| Crystal | System | Method | Remark | Dissociation energy at 0 K [eV] |
|---|---|---|---|---|
| the gas-phase dissociation SnCl2(NH2) → SnCl2 + NH2 | - | CCSD(T)//ωB97X-D3(BJ) | not checked against measurements | 1.24 |
| gas-phase dissociation SiCl2(NEtMe) → SiCl2 + NEtMe | - | B2GP-PLYP-D3(BJ)//ωB97X-D3(BJ) | not checked against measurements | 2.32 |
| gas-phase dissociation RhCp(PH3) → Rh(PH3) + Cp | - | PBE0-D3(BJ)//ωB97X-D3(BJ) | not checked against measurements; a ground state's spin is unsure | 2.88 |
| cleavage of the C2H5–F bond in gas-phase C2H5F | parent molecule: fluoroethane | PBE0-D3(BJ)//ωB97X-D3(BJ) | not checked against measurements | 4.69 |
| reaction AlH3(C2H4)(g) → AlH3(g) + C2H4(g) | - | ωB97M-V//ωB97X-D3(BJ) | not checked against measurements | 0.43 |
| cleavage of the WF2(OH)–F bond in gas-phase WF3(OH) | - | PBE0-D3(BJ)//ωB97X-D3(BJ) | not checked against measurements; a ground state's spin is unsure | 5.27 |
| cleavage of the SBr2–O bond in gas-phase SOBr2 | - | PBE0-D3(BJ)//ωB97X-D3(BJ) | not checked against measurements | 4.24 |
| cleavage of the GeH(OH)2–H bond in gas-phase GeH2(OH)2 | - | CCSD(T)//ωB97X-D3(BJ) | not checked against measurements | 3.57 |
| gas-phase dissociation GaH2(OMe) → GaH(OMe) + H | - | CCSD(T)//ωB97X-D3(BJ) | not checked against measurements | 3.40 |
| gas-phase dissociation SeH(NEtMe) → SeH + NEtMe | - | r2SCAN-D4//ωB97X-D3(BJ) | not checked against measurements | 1.80 |
| the gas-phase dissociation ZrF4(py) → ZrF4 + pyridine | py: pyridine | r2SCAN-D4//ωB97X-D3(BJ) | not checked against measurements | 1.04 |
| the gas-phase dissociation CoOI → CoI + O | - | CCSD(T)//ωB97X-D3(BJ) | not checked against measurements | 4.40 |
| reaction Mo(C6H6)(CO)3(g) → Mo(C6H6)(CO)2(g) + CO(g) | - | r2SCAN-D4//ωB97X-D3(BJ) | not checked against measurements | 2.46 |
| gas-phase dissociation Ru(PMe3) → Ru + PMe3 | - | PBE0-D3(BJ)//ωB97X-D3(BJ) | not checked against measurements; an atom's spin-orbit lowering may be too small | 1.47 |
| gas-phase dissociation RuMeCl3 → RuMeCl2 + Cl | - | r2SCAN-D4//ωB97X-D3(BJ) | not checked against measurements; a ground state's spin is unsure | 2.77 |
| the gas-phase dissociation Me2S2 → CH3SS + CH3 | parent molecule: dimethyl disulfide | CCSD(T)//ωB97X-D3(BJ) | not checked against measurements | 2.46 |
| gas-phase dissociation GaEt2Cl → GaEtCl + C2H5 | - | ωB97M-V//ωB97X-D3(BJ) | not checked against measurements | 2.94 |
| Ag(CO)(g) dissociating to Ag(g) and CO(g) | - | ωB97M-V//ωB97X-D3(BJ) | not checked against measurements | 0.03 |
| cleavage of the MoCl–F bond in gas-phase MoFCl | - | r2SCAN-D4//ωB97X-D3(BJ) | not checked against measurements | 5.12 |
| the gas-phase dissociation CoCl2(OMe2) → CoCl(OMe2) + Cl | - | ωB97M-V//ωB97X-D3(BJ) | not checked against measurements | 3.79 |
| reaction P(CF3)3(g) → P(CF3)2(g) + CF3(g) | - | PBE0-D3(BJ)//ωB97X-D3(BJ) | not checked against measurements | 2.76 |
| gas-phase dissociation B(allyl)Cl2 → B(allyl)Cl + Cl | - | CCSD(T)//ωB97X-D3(BJ) | not checked against measurements | 4.60 |
| gas-phase dissociation W(NtBu)2(NMe2) → W(NtBu)2 + NMe2 | - | B2GP-PLYP-D3(BJ)//ωB97X-D3(BJ) | not checked against measurements | 4.01 |
| cleavage of the WCl4–S bond in gas-phase WSCl4 | - | r2SCAN-D4//ωB97X-D3(BJ) | not checked against measurements | 4.27 |
| the gas-phase dissociation NMe2 → NMe + CH3 | parent molecule: dimethylaminyl radical | CCSD(T)//ωB97X-D3(BJ) | not checked against measurements | 3.03 |
| gas-phase dissociation TaMeCl2 → TaMeCl + Cl | - | B2GP-PLYP-D3(BJ)//ωB97X-D3(BJ) | not checked against measurements; a ground state's spin is unsure | 5.16 |
| the gas-phase dissociation MoFCl4 → MoCl4 + F | - | B2GP-PLYP-D3(BJ)//ωB97X-D3(BJ) | not checked against measurements | 3.38 |
| the gas-phase dissociation RuCl2(NH2) → RuCl2 + NH2 | - | ωB97M-V//ωB97X-D3(BJ) | not checked against measurements | 2.18 |
| the gas-phase dissociation SnH(OMe)2 → SnH(OMe) + OCH3 | - | B2GP-PLYP-D3(BJ)//ωB97X-D3(BJ) | not checked against measurements | 1.75 |
| reaction W(PF3)3(g) → W(PF3)2(g) + PF3(g) | - | ωB97M-V//ωB97X-D3(BJ) | not checked against measurements | 2.73 |
| the gas-phase dissociation InMe(NMe3) → InMe + NMe3 | - | B2GP-PLYP-D3(BJ)//ωB97X-D3(BJ) | not checked against measurements | 0.52 |
| cleavage of the MgBr–Cl bond in gas-phase MgClBr | - | PBE0-D3(BJ)//ωB97X-D3(BJ) | not checked against measurements | 4.58 |